Simulation summary

compound; space group; method; result
YPd4As2 (yttrium palladium arsenide); P42/mnm; r2SCAN; "Pd–As nearest-neighbor distance 2.53 Å; Y–As nearest-neighbor distance 3.03 Å"
calcium hafnate; I4/mcm; r2SCAN; "Hf–O nearest-neighbor distance 2.05 Å; Ca–O nearest-neighbor distance 2.48 Å"
NaPb2IrO6 (sodium lead iridium oxide); R3; r2SCAN; "Ir–O nearest-neighbor distance 1.94 Å; Na–O nearest-neighbor distance 2.27 Å; Pb–O nearest-neighbor distance 2.29 Å"
CsCl-type LaZn; Pm-3m; r2SCAN; La–Zn nearest-neighbor distance 3.25 Å
Cs3AgHg2Cl8; P-3m1; r2SCAN+rVV10; "Hg–Cl nearest-neighbor distance 2.40 Å; Ag–Cl nearest-neighbor distance 2.68 Å; Cs–Cl nearest-neighbor distance 3.29 Å"
NiCuSi; P63/mmc; r2SCAN; "Ni–Si nearest-neighbor distance 2.29 Å; first-neighbor distance r(Cu–Cu) 2.47 Å"
CoRu2Al3; P4/mmm; r2SCAN; "Co–Al nearest-neighbor distance 2.51 Å; Ru–Al nearest-neighbor distance 2.55 Å"
barium lutetium tantalate; Fm-3m; r2SCAN; "Ta–O nearest-neighbor distance 2.00 Å; Lu–O nearest-neighbor distance 2.20 Å; Ba–O nearest-neighbor distance 2.97 Å"
CdNi4O8 (cadmium nickel oxide); R-3m; r2SCAN+U; "Ni–O nearest-neighbor distance 1.87 Å; Cd–O nearest-neighbor distance 2.31 Å"
ordered Rb1.5K0.5InBr3; C2/m; r2SCAN+rVV10; "K–Br nearest-neighbor distance 3.27 Å; In–Br nearest-neighbor distance 3.29 Å; Rb–Br nearest-neighbor distance 3.38 Å"
C16H9BCl4F2N2O; P-1; r2SCAN+rVV10; "C–H nearest-neighbor distance 1.08 Å; C–N nearest-neighbor distance 1.34 Å; C–O nearest-neighbor distance 1.34 Å; B–F nearest-neighbor distance 1.38 Å; first-neighbor distance r(C–C) 1.38 Å; C–Cl nearest-neighbor distance 1.68 Å"
MnBrCl; C2/m; r2SCAN+U+rVV10; "Mn–Cl nearest-neighbor distance 2.55 Å; Mn–Br nearest-neighbor distance 2.68 Å"